formula & system & method & remark & result \\
\hline
N vacancy with added F near the Si2N2O/Si(001) interface & 0.2 Å into the Si from interface 1 & HISS & one site in one model; the defect moves or rebonds away from this site; not checked against measurements & binding energy (positive if bound) relative to a free F atom (charge +1 before and after) 4.67 eV; binding energy (positive if bound) relative to a free F atom (Fermi level at the VBM of Si) 4.90 eV; binding energy (positive if bound) relative to a free F atom (Fermi level at mid-gap of Si) 5.18 eV \\
an In dangling bond (backed by two P and one O) with added F near the interface of HfO2 on In-terminated InP(001) & 1.0 Å into the InP from interface 2, the lower cation-terminated (001) face of InP against HfO2 & HISS & one site in one model; the site was built around H, so may be tight; a lower structure may be missing; not checked against measurements & binding energy (positive if bound) relative to a free F atom (Fermi level at the CBM of InP) 4.63 eV \\
an O vacancy with added F near the interface of orthorhombic HfO2(100) on amorphous SiO2 & 0.3 Å into the orthorhombic HfO2 from interface 1 & DFT-r2SCAN & one site in one model; not checked against measurements & binding energy (positive if bound) relative to a free F atom (Fermi level at the VBM of orthorhombic HfO2) 3.35 eV; binding energy (positive if bound) relative to a free F atom (Fermi level at mid-gap of orthorhombic HfO2) 5.80 eV; binding energy (positive if bound) relative to a free F atom (Fermi level at the CBM of orthorhombic HfO2) 3.11 eV \\
Ge dangling bond (backed by three Ge) with added F near the interface of GeO2 on Ge(001) (model 2) & 2.3 Å into the Ge from interface 1 & DFT-HSE06 & one site in one model; the site was built around H, so may be tight; a lower structure may be missing; not checked against measurements & binding energy (positive if bound) relative to a free F atom (charge 0 before and after) 4.66 eV; binding energy (positive if bound) relative to a free F atom (Fermi level at the VBM of Ge) 4.64 eV; binding energy (positive if bound) relative to a free F atom (Fermi level at mid-gap of Ge) 4.31 eV; binding energy (positive if bound) relative to a free F atom (Fermi level at the CBM of Ge) 3.97 eV \\
O-vacancy–F complex near the interface of non-crystalline Al2O3 on SnO(001) & 1.1 Å into the amorphous Al2O3 from interface 1 & HSE06+D3(BJ) & one site in one model; includes a wider rearrangement of the stack; not checked against measurements & binding energy (positive if bound) relative to a free F atom (charge 0 before and after) 4.98 eV \\
an As dangling bond (backed by two Ga and one As) with added F near the interface of Al2O3 on As-terminated GaAs(001) & 1.2 Å into the GaAs from interface 2, the lower As-terminated (001) face of GaAs against Al2O3 & HISS & one site in one model; the site was built around H, so may be tight; a lower structure may be missing; the passivant doesn't stay bonded at the defect; the defect moves or rebonds away from this site; not checked against measurements & binding energy (positive if bound) relative to a free F atom (charge -1 before and after) 3.55 eV; binding energy (positive if bound) relative to a free F atom (Fermi level at the VBM of GaAs) 4.33 eV \\
substitutional Al on an Ga site with added F near the amorphous HfO2/amorphous InGaZnO4 interface & 6.4 Å into the amorphous InGaZnO4 from interface 1 & DFT-HSE06 & one site in one model; not checked against measurements & binding energy (positive if bound) relative to a free F atom (Fermi level at the VBM of amorphous InGaZnO4) 0.96 eV; binding energy (positive if bound) relative to a free F atom (Fermi level at mid-gap of amorphous InGaZnO4) 2.27 eV; binding energy (positive if bound) relative to a free F atom (Fermi level at the CBM of amorphous InGaZnO4) 3.58 eV \\
Si dangling bond (backed by two Si and one Ge) with added F near the interface of HfO2/SiO2 on Si0.5Ge0.5(001) strained to Si & 0.6 Å into the Si0.5Ge0.5 from interface 4, the lower (001) face of Si0.5Ge0.5 against SiO2 & DFT-r2SCAN & one site in one model; the site was built around H, so may be tight; a lower structure may be missing; not checked against measurements & binding energy (positive if bound) relative to a free F atom (charge 0 before and after) 5.51 eV; binding energy (positive if bound) relative to a free F atom (Fermi level at the VBM of Si0.5Ge0.5) 5.51 eV; binding energy (positive if bound) relative to a free F atom (Fermi level at mid-gap of Si0.5Ge0.5) 5.39 eV; binding energy (positive if bound) relative to a free F atom (Fermi level at the CBM of Si0.5Ge0.5) 5.18 eV \\
oxygen vacancy with incorporated fluorine near the interface between amorphous ZrO2 and the amorphous Al2O3 beneath it & 5.2 Å into the amorphous Al2O3 from interface 1 & HISS & one site in one model; a nearby site is lower; a lower state of another sort isn't counted; not checked against measurements & binding energy (positive if bound) relative to a free F atom (charge +1 before and after) 7.46 eV; binding energy (positive if bound) relative to a free F atom (Fermi level at the CBM of amorphous ZrO2) 4.58 eV \\
interfacial N dangling bond backed by two Si and one Ga, with F added, in Si3N4 on the polar faces of Al0.25Ga0.75N & 1.3 Å into the amorphous Si3N4 from interface 1, the metal face, (0001), of Al0.25Ga0.75N against Si3N4 & DFT-HSE06 & one site in one model; the site was built around H, so may be tight; a lower structure may be missing; the passivant also bonds to other atoms; not checked against measurements & binding energy (positive if bound) relative to a free F atom (Fermi level at the VBM of Al0.25Ga0.75N) 0.41 eV \\
nitrogen dangling bond with three Ga neighbours plus an added F atom, near the interface of SiO2 grown on the polar faces of GaN & 1.1 Å into the GaN from interface 2, the N face, (000-1), of GaN against SiO2 & HISS & one site in one model; the site was built around H, so may be tight; a lower structure may be missing; not checked against measurements & binding energy (positive if bound) relative to a free F atom (charge 0 before and after) 2.13 eV; binding energy (positive if bound) relative to a free F atom (Fermi level at the VBM of GaN) 2.13 eV; binding energy (positive if bound) relative to a free F atom (Fermi level at mid-gap of GaN) 2.13 eV \\
F-decorated dangling bond on an As atom bonded to two Ga and one In near the interface between Al2O3 and the In0.5Ga0.5As(110) substrate & 0.6 Å into the In0.5Ga0.5As from interface 1, the upper (110) face of In0.5Ga0.5As against Al2O3 & HISS & one site in one model; the defect moves or rebonds away from this site; the site was built around H, so may be tight; a lower structure may be missing; the passivant doesn't stay bonded at the defect; its depth differs with its charge; not checked against measurements & binding energy (positive if bound) relative to a free F atom (charge -1 before and after) 4.60 eV; binding energy (positive if bound) relative to a free F atom (Fermi level at mid-gap of In0.5Ga0.5As) 4.91 eV; binding energy (positive if bound) relative to a free F atom (Fermi level at the CBM of In0.5Ga0.5As) 5.33 eV \\